DFT results

Crystal & System & Theory & Remark & ⁷¹Ga quadrupolar coupling constant C_Q [MHz] \\
\hline
indium gallium oxide (amorphous, 2 In per 1 Ga) & Ga atom (bonded to 4 O; 3.47 Å from the defect) at interstitial H (charge +1; as a hydroxyl; nearest metals In at 2.5 Å, In at 2.6 Å, Ga at 2.6 Å, In at 3.0 Å and In at 3.3 Å) & LAK on r2SCAN geometries & such values missed their lab check; a learned potential made the glass & 29.3 \\